{"compound": "hexagonal GeS2", "space_group": "P6_3/mmc, #194", "method": "LDA", "remark": "doubtful: it includes the strain energy of another functional's geometry", "energy relative to the P3121 structure [meV/atom]": 288.6}